With r2SCAN+rVV10, we obtain for Tl3SCl (C2/m) an effective electron mass in the b direction of 0.35 mₑ, an electron mass 16° off the c-axis of 0.36 mₑ and a conduction-band effective mass 16° off the bc-plane normal of 0.64 mₑ.
Calculations on Sn4Mg7Ba3 (C2/m) with r2SCAN meta-GGA yield an elastic constant C44 of 34.3 GPa, an elastic constant C55 of 20.3 GPa, an elastic constant C66 of 31.6 GPa, an elastic constant C15 of -2.1 GPa, an elastic constant C25 of -2.2 GPa and an elastic constant C35 of 5.2 GPa.
With r2SCAN meta-GGA, we obtain for CuSb3P6O24 (R3) a modulus of elasticity in shear of 50.4 GPa, a Young modulus of 123 GPa, a Poisson ratio of 0.22, a calculated density of 3.80 g/cm3, a hydrostatic bulk modulus of 73.5 GPa and an A_U of 0.40.
Calculations on Pd2Ni (I4/mmm) with r2SCAN meta-GGA yield a free-carrier plasma frequency of 6.76 eV, a v_F,rms of 5.36 ×10⁵ m/s, an electrical resistivity times electron MFP of 6.92 ×10⁻¹⁶ Ω m², a min. plasma freq. of 6.27 eV, a largest principal value of ω_p of 7.00 eV and a product of bulk resistivity and mean free path (ρ_0λ) along the optimal axis of 6.19 ×10⁻¹⁶ Ω m².